{"compound": "Hg3ZnS3Te", "space_group": "Pm", "method": "Stillinger-Weber (force field)", "volume [Å³ per atom]": 25.8}
{"compound": "ZnAlBSe4", "space_group": "I-4", "method": "B1WC", "volume [Å³ per atom]": 21.4}